{"compound": "NbS2Te2W", "system": "neutral tungsten vacancy (V_{W}) in a sheet, 36 atoms per supercell, pure elements as reference", "method": "GGA-PBEsol", "energy of formation [eV]": 3.17}
{"compound": "CeNbO4 (cerium niobate)", "space_group": "C2/c", "system": "(010)-oriented surface, film thickness 5.6 Å", "method": "HSE", "VBM depth below vacuum [eV]": 6.26}